Simulation summary

We ran HSE06 hybrid DFT on a Ga dangling bond (backed by two As and one O) with added F near the interface of Al2O3 on Ga-terminated GaAs(001) (0.7 Å into the GaAs from interface 1, the upper cation-terminated (001) face of GaAs against Al2O3) (remark: one site in one model; shallow levels aren't counted; a lower structure may be missing; the passivant also bonds to other atoms) and found that its stable charge across the gap of GaAs is 0.00 e.